Computed values

crystal & symmetry & theory & theoretical band gap [eV] \\
\hline
Pb$_{3}$S$_{2}$Se & I4/mmm & SCAN+rVV10 & 0.49 \\